First-principles data

When Sc4FeZn intermetallic (space group P4/mmm) is calculated with DFT-PBEsol, the volume is 19.0 Å3/atom.
We ran DFT (r2SCAN) on Rb4O8ICl3 (space group Imm2) (uniaxial strain ∥ [010]: +2%, transverse dimensions constant) and found that its mean nearest-neighbour distance is 1.978 Å, its min. O–1NN distance is 1.574 Å and its first-shell O bond distance (max.) is 1.869 Å.